Computed values

PET-MAD-S 1.6+D3(BJ) (machine-learned potential) run on Sn5GeAs6 in Cm (remark: without LO-TO splitting) finished: highest optical phonon frequency at Γ = 267 cm^-1